rev-vdW-DF2//r2SCAN+rVV10 run on α-cristobalite SiO₂(101) with 4.9 single Si-OH groups per nm², reaction O-VO(OiPr)2* + H2O → O-V(OH)2(OiPr)2* (addition across a double bond; following O-H* + VO(OiPr)3 → O-VO(OiPr)2* + iPrOH; the grafted V is bonded to one O of the surface), surface cell area 1.63 nm² (remark: not checked against measurements; a higher saddle may lie on the way) finished: activation barrier from the adsorbed state = 1.05 eV, ETS relative to separated reactants = 0.37 eV, reverse activation barrier Ea(rev) = 0.13 eV